At the r2SCAN+SOC level, V3Ga2N in P4132 (at the r2SCAN equilibrium geometry) (remark: a lower, magnetic state may exist) shows a ballistic conductance per area (across the (001) plane) of 0.170 ×10¹⁵ S/m², a ballistic conductance per area (across the (110) plane) of 0.174 ×10¹⁵ S/m² and a ballistic conductance per area (across the (111) plane) of 0.175 ×10¹⁵ S/m².

At the DFT-r2SCAN level, Zr5CuSn3 in P63/mcm (at the r2SCAN equilibrium geometry) shows a ballistic conductance per area (across the (0001) plane) of 0.535 ×10¹⁵ S/m², a ballistic conductance per area (across the (10-10) plane) of 0.248 ×10¹⁵ S/m², a ballistic conductance per area (across the (11-20) plane) of 0.249 ×10¹⁵ S/m² and a ballistic conductance per area (across the (10-11) plane) of 0.457 ×10¹⁵ S/m².

At the LAK level, CaIrSn2 in Cmcm (structure optimized with r2SCAN, axes chosen so that b > c > a) shows a ballistic conductance per area (across the (111) plane) of 0.410 ×10¹⁵ S/m².

According to DFT-r2SCAN, Mo3CoB3 in Cmcm (r2SCAN structure, axes a < b < c) has a ballistic conductance per area (across the (111) plane) of 0.499 ×10¹⁵ S/m².

According to LAK, HfPtSi in Pnma (DFT-r2SCAN optimised structure, b0 < a0 < c0) (remark: its Fermi surface is small, so slight doping could change this greatly) has a ballistic conductance per area (across the (001) plane) of 0.0391 ×10¹⁵ S/m², a ballistic conductance per area (across the (100) plane) of 0.0386 ×10¹⁵ S/m², a ballistic conductance per area (across the (010) plane) of 0.0578 ×10¹⁵ S/m², a ballistic conductance per area (across the (110) plane) of 0.0549 ×10¹⁵ S/m², a ballistic conductance per area (across the (101) plane) of 0.0392 ×10¹⁵ S/m² and a ballistic conductance per area (across the (011) plane) of 0.0545 ×10¹⁵ S/m².

According to DFT-r2SCAN, fluorite-type PtGa2 in Fm-3m (at the r2SCAN equilibrium geometry) has a ballistic conductance per area (across the (001) plane) of 0.942 ×10¹⁵ S/m², a ballistic conductance per area (across the (110) plane) of 0.892 ×10¹⁵ S/m² and a ballistic conductance per area (across the (111) plane) of 0.937 ×10¹⁵ S/m².

At the DFT-HSE06 level, Ba3Pb5 in Cmcm (r2SCAN structure, axes b < a < c) shows a ballistic conductance per area (across the (001) plane) of 0.203 ×10¹⁵ S/m², a ballistic conductance per area (across the (100) plane) of 0.173 ×10¹⁵ S/m², a ballistic conductance per area (across the (010) plane) of 0.206 ×10¹⁵ S/m², a ballistic conductance per area (across the (110) plane) of 0.201 ×10¹⁵ S/m², a ballistic conductance per area (across the (101) plane) of 0.183 ×10¹⁵ S/m² and a ballistic conductance per area (across the (011) plane) of 0.208 ×10¹⁵ S/m².

At the DFT-r2SCAN level, Li2Pd in P6/mmm (remark: not checked against measurements; the lattice has imaginary phonons at 295 K in one or more functionals) shows a ballistic conductance per area (across the (0001) plane) of 0.829 ×10¹⁵ S/m², a ballistic conductance per area (across the (10-10) plane) of 0.414 ×10¹⁵ S/m², a ballistic conductance per area (across the (11-20) plane) of 0.400 ×10¹⁵ S/m², a ballistic conductance per area (across the (10-11) plane) of 0.715 ×10¹⁵ S/m² and a ballistic conductance per area (mean over all planes) of 0.588 ×10¹⁵ S/m².

At the DFT-PBEsol level, α-LiBi (at the r2SCAN equilibrium geometry) shows a ballistic conductance per area (across the (001) plane) of 0.437 ×10¹⁵ S/m², a ballistic conductance per area (across the (100) plane) of 0.750 ×10¹⁵ S/m², a ballistic conductance per area (across the (110) plane) of 0.847 ×10¹⁵ S/m², a ballistic conductance per area (across the (101) plane) of 0.698 ×10¹⁵ S/m² and a ballistic conductance per area (across the (111) plane) of 0.817 ×10¹⁵ S/m².

According to DFT-PBEsol, L12 CuAu3 (remark: not checked against measurements) has a ballistic conductance per area (across the (001) plane) of 0.674 ×10¹⁵ S/m², a ballistic conductance per area (across the (110) plane) of 0.701 ×10¹⁵ S/m², a ballistic conductance per area (across the (111) plane) of 0.683 ×10¹⁵ S/m² and a ballistic conductance per area (mean over all planes) of 0.687 ×10¹⁵ S/m².

According to LAK, HfIr3 in Pm-3m (r2SCAN structure) has a ballistic conductance per area (across the (001) plane) of 0.864 ×10¹⁵ S/m², a ballistic conductance per area (across the (110) plane) of 0.831 ×10¹⁵ S/m² and a ballistic conductance per area (across the (111) plane) of 0.839 ×10¹⁵ S/m².

According to DFT-HSE06, HfRuGe in P-62m (at the r2SCAN equilibrium geometry) has a ballistic conductance per area (across the (0001) plane) of 0.756 ×10¹⁵ S/m², a ballistic conductance per area (across the (10-10) plane) of 0.158 ×10¹⁵ S/m², a ballistic conductance per area (across the (11-20) plane) of 0.155 ×10¹⁵ S/m² and a ballistic conductance per area (across the (10-11) plane) of 0.649 ×10¹⁵ S/m².

At the DFT-r2SCAN level, Lu4PdGa12 in Im-3m (r2SCAN structure) shows a ballistic conductance per area (across the (001) plane) of 0.258 ×10¹⁵ S/m², a ballistic conductance per area (across the (110) plane) of 0.258 ×10¹⁵ S/m² and a ballistic conductance per area (across the (111) plane) of 0.264 ×10¹⁵ S/m².

At the LAK level, BaAu2 in P6/mmm (at the r2SCAN equilibrium geometry) shows a ballistic conductance per area (across the (0001) plane) of 0.196 ×10¹⁵ S/m², a ballistic conductance per area (across the (10-10) plane) of 0.313 ×10¹⁵ S/m², a ballistic conductance per area (across the (11-20) plane) of 0.313 ×10¹⁵ S/m² and a ballistic conductance per area (across the (10-11) plane) of 0.283 ×10¹⁵ S/m².

According to r2SCAN+SOC, FeB-type HfSi in Pnma (r2SCAN structure, axes b < c < a) has a ballistic conductance per area (across the (111) plane) of 0.192 ×10¹⁵ S/m².

At the DFT-PBEsol level, Sr3Sn5 in Cmcm (DFT-r2SCAN optimised structure, b0 < a0 < c0) shows a ballistic conductance per area (across the (001) plane) of 0.259 ×10¹⁵ S/m², a ballistic conductance per area (across the (100) plane) of 0.185 ×10¹⁵ S/m², a ballistic conductance per area (across the (010) plane) of 0.246 ×10¹⁵ S/m², a ballistic conductance per area (across the (110) plane) of 0.246 ×10¹⁵ S/m², a ballistic conductance per area (across the (101) plane) of 0.217 ×10¹⁵ S/m² and a ballistic conductance per area (across the (011) plane) of 0.258 ×10¹⁵ S/m².

At the TASK level, ScGe2 in Cmcm (remark: not checked against measurements) shows a ballistic conductance per area (across the (001) plane) of 0.709 ×10¹⁵ S/m², a ballistic conductance per area (across the (100) plane) of 0.588 ×10¹⁵ S/m², a ballistic conductance per area (across the (010) plane) of 0.435 ×10¹⁵ S/m², a ballistic conductance per area (across the (110) plane) of 0.583 ×10¹⁵ S/m², a ballistic conductance per area (across the (101) plane) of 0.628 ×10¹⁵ S/m² and a ballistic conductance per area (across the (011) plane) of 0.705 ×10¹⁵ S/m².

According to RPBE, Li2AgSn in F-43m (remark: not checked against measurements) has a ballistic conductance per area (across the (001) plane) of 0.593 ×10¹⁵ S/m², a ballistic conductance per area (across the (110) plane) of 0.587 ×10¹⁵ S/m², a ballistic conductance per area (across the (111) plane) of 0.599 ×10¹⁵ S/m² and a ballistic conductance per area (mean over all planes) of 0.593 ×10¹⁵ S/m².

At the DFT-r2SCAN level, B19 WIr (DFT-r2SCAN optimised structure, b0 < a0 < c0) shows a ballistic conductance per area (across the (001) plane) of 0.793 ×10¹⁵ S/m², a ballistic conductance per area (across the (100) plane) of 1.01 ×10¹⁵ S/m², a ballistic conductance per area (across the (010) plane) of 1.00 ×10¹⁵ S/m², a ballistic conductance per area (across the (110) plane) of 1.06 ×10¹⁵ S/m², a ballistic conductance per area (across the (101) plane) of 0.957 ×10¹⁵ S/m² and a ballistic conductance per area (across the (011) plane) of 0.992 ×10¹⁵ S/m².

According to DFT-r2SCAN, Ba in Cmcm (structure optimized with r2SCAN, axes chosen so that b > c > a) (remark: the structure isn't fully relaxed; the lattice has imaginary phonons at 295 K in one or more functionals) has a ballistic conductance per area (across the (111) plane) of 0.237 ×10¹⁵ S/m².

According to DFT-PBEsol, Hf3Ni4Ge4 in Immm (relaxed using the r2SCAN functional, a the shortest axis and c the longest) has a ballistic conductance per area (across the (111) plane) of 0.225 ×10¹⁵ S/m².

According to DFT-r2SCAN, V3Zn2N in P4132 (at the r2SCAN equilibrium geometry) has a ballistic conductance per area (across the (001) plane) of 0.171 ×10¹⁵ S/m², a ballistic conductance per area (across the (110) plane) of 0.165 ×10¹⁵ S/m² and a ballistic conductance per area (across the (111) plane) of 0.167 ×10¹⁵ S/m².

At the LAK level, K2Au3 in Immm (relaxed using the r2SCAN functional, a the shortest axis and c the longest) shows a ballistic conductance per area (across the (111) plane) of 0.318 ×10¹⁵ S/m².

According to r2SCAN+SOC, Chevrel-phase NaMo6Se8 (at the r2SCAN equilibrium geometry) has a ballistic conductance per area (across the (0001) plane) of 0.128 ×10¹⁵ S/m², a ballistic conductance per area (across the (10-10) plane) of 0.169 ×10¹⁵ S/m², a ballistic conductance per area (across the (11-20) plane) of 0.163 ×10¹⁵ S/m² and a ballistic conductance per area (across the (10-11) plane) of 0.146 ×10¹⁵ S/m².